Crystal  Space group  System  Functional  Lowest q = 0 optical phonon frequency ν$_{opt}$ (minus sign if imaginary) [1/cm]
Cu2CdGeSSe3  Cm  at 1 GPa  GGA-PBEsol  45.00